| Formula | Space group | Method | Result |
|---|---|---|---|
| HfAs2S2 | R-3m | r²SCAN+rVV10 | G-modulus 25 GPa; modulus of elasticity in tension 59 GPa |
| rhombohedral GaBeBO4 | R3, No. 146 | DFT-r2SCAN | G-modulus 96 GPa; modulus of elasticity in tension 248 GPa |
| La2ZrS5 | Pnma | r²SCAN+rVV10 | G-modulus 43 GPa; modulus of elasticity in tension 110 GPa |
| rhombohedral ordered W0.5Mo0.5O3 | R3, No. 146 | r²SCAN+U | G-modulus 28 GPa; modulus of elasticity in tension 67 GPa |
| cubic Co4Ca3Ge4 | I-43m, No. 217 | DFT-r2SCAN | G-modulus 47 GPa; modulus of elasticity in tension 119 GPa |
| monoclinic Ni6Mg4Ge2AsO16 | C2/m, No. 12 | DFT-r2SCAN | G-modulus 88 GPa; modulus of elasticity in tension 227 GPa |
| cubic RhDy2Li | Fm-3m, No. 225 | DFT-PBEsol | G-modulus 31 GPa; modulus of elasticity in tension 83 GPa |
| monoclinic CuP2 | P21/c, No. 14 | DFT-r2SCAN | G-modulus 59 GPa |